vdW-DF3-opt2 gives LaBiOSeS (space group P4/nmm) an atomic volume of 23.8 Å³ per atom.
r2SCAN+DMFT at 600 K with a fixed double counting, paramagnetic predicts that FeAl3Si2 (space group Pbcn) has a gap in the paramagnetic DMFT spectral function of 0.0 eV, a correlation-induced mass enhancement calculated with DMFT of 1.08, a DMFT-calculated electronic heat capacity coefficient per f.u. of 4.2 mJ/(mol K²), a largest equal-time local moment ⟨m_z²⟩^(1/2) from dynamical mean-field theory (DMFT) of 1.56 μB and a largest persistent on-site moment along one axis in the paramagnetic DMFT solution of 0.09 μB.
DFT (r2SCAN) predicts that Sr₄SnO₅ (space group P2₁, no. 4) has a density ρ of 5.31 g/cm3, an energy relative to competing phases of 46 meV atom⁻¹ and a crystal binding energy relative to isolated atoms of 5.13 eV/atom.
DFT (r2SCAN) gives SrMn₂GaGe (space group I4mm, no. 107) a compression modulus of 59 GPa.
r2SCAN+rVV10 predicts that Ru₂InSb₅ (space group P4/mmm, no. 123) has a density ρ of 8.05 g/cm3, an energy relative to competing phases of 264 meV atom⁻¹, a crystal binding energy relative to isolated atoms of 3.76 eV/atom and an electronic DOS g(EF) of 0.23 per eV per atom.
r2SCAN+U predicts that AgNiFeSnO₅ (space group Pmn2₁, no. 31) has an E(lowest collinear) − E(spin spiral) of 5.7 meV per magnetic atom, a magnitude of the spin-spiral wave vector q of 295 ° per nm, a spin-spiral period of 12 Å and a canting angle from collinear alignment of the spin spiral's closest spins that rotate relative to each other of 85 °.
DFT (r2SCAN) gives HfMn₄Si₃ (space group Cmcm, no. 63) a density ρ of 7.48 g/cm3, an energy relative to competing phases of 31 meV atom⁻¹, a crystal binding energy relative to isolated atoms of 4.63 eV/atom and an electronic DOS g(EF) of 0.40 per eV per atom.
AFQMC on the volume (with the RPA's size correction) gives Ba2ThSnO6 (space group R-3) a V0 (AFQMC) of 16.21 Å³ per atom, a relative change in cell volume on going from DFT to auxiliary-field QMC of -0.1 % and a bulk modulus from auxiliary-field quantum Monte Carlo of 133 GPa.
r2SCAN+rVV10 predicts that AgSbTeSe (space group R3m, no. 160) has a compression modulus of 62 GPa.
r2SCAN+rVV10 gives RuP (space group Pnma, no. 62) an E_f of -0.64 eV/atom.
DFT (r2SCAN) predicts that CrNb₁₁N₆ (space group Cm, no. 8) has an E_f of -0.97 eV/atom.
DFT (r2SCAN) gives L12 Pt₃Sn (space group Pm-3m, no. 221) a magnetization M of 0.00 μB/atom.
DFT (r2SCAN) gives TaFeB (space group P-62m, no. 189) a shear modulus of 186 GPa and an elastic modulus (E) of 452 GPa.
DFT (r2SCAN) predicts that LaCr₃ (space group P2₁/m, no. 11) has a magnetization M of 0.00 μB/atom.
r2SCAN+rVV10 gives Pb₃SnTe₄ (space group P4/mmm, no. 123) a density ρ of 7.73 g/cm3, an energy relative to competing phases of 5 meV atom⁻¹ and a crystal binding energy relative to isolated atoms of 3.28 eV/atom.
r2SCAN+U predicts that Cu₂ScO₄ (space group C2/c, no. 15) has a density ρ of 5.66 g/cm3 and an energy relative to competing phases of 33 meV atom⁻¹.